1. reaction RuO(PhEt)* → RuO* + PhEt* on Ru(0001), PhEt: ethylbenzene: harmonic transition-state theory on optB88-vdW//rev-vdW-DF2 (remark: the same calculation in rev-vdW-DF2 missed its lab check on barriers; DFT didn't follow the whole path; an earlier saddle may be higher) log₁₀ of the forward rate constant k_f (s⁻¹) at 200 °C 5.4, log₁₀ of the forward rate constant k_f (s⁻¹) at 300 °C 6.7, log₁₀ of the forward rate constant k_f (s⁻¹) at 400 °C 7.6, log10 of the reverse reaction rate per site in s⁻¹ at unit coverages and 300 °C 2.8
2. the reaction Mo(CH2CHCH2)Cp(CO)2* → Mo(CH2CHCH)Cp(CO)2* + H* on Mo(110) precovered with 4.6 H per nm², 1.75 nm² cell: harmonic transition-state theory on RPBE//rev-vdW-DF2 (remark: a bond is so stretched that an adsorbate may be little more than its pieces; an adsorbed state may be short-lived; may be too fast, as any rise to the separated fragments isn't counted) log₁₀ of the forward rate constant k_f (s⁻¹) at 200 °C 7.5, log₁₀ of the forward rate constant k_f (s⁻¹) at 300 °C 8.5, log₁₀ of the forward rate constant k_f (s⁻¹) at 400 °C 9.2
3. AlH2Cl* dissociation to AlHCl* + H* at the (111) surface of iridium: harmonic transition-state theory on optB88-vdW//rev-vdW-DF2 (remark: the same calculation in rev-vdW-DF2 missed its lab check on barriers; a bond is so stretched that an adsorbate may be little more than its pieces) log₁₀ of the forward rate constant k_f (s⁻¹) at 200 °C 12.0, log₁₀ of the forward rate constant k_f (s⁻¹) at 300 °C 12.2, log₁₀ of the forward rate constant k_f (s⁻¹) at 400 °C 12.4, log10 of the reverse reaction rate per site in s⁻¹ at unit coverages and 300 °C 12.3
4. CNH2(ads) → CNH(ads) + H(ads) on NiSi(111) with mixed Ni/Si termination: harmonic transition-state theory on optB88-vdW//rev-vdW-DF2 (remark: the same calculation in rev-vdW-DF2 missed its lab check on barriers) log₁₀ of the forward rate constant k_f (s⁻¹) at 200 °C 6.6, log₁₀ of the forward rate constant k_f (s⁻¹) at 300 °C 7.8, log₁₀ of the forward rate constant k_f (s⁻¹) at 400 °C 8.6, log10 of the reverse reaction rate per site in s⁻¹ at unit coverages and 300 °C 3.5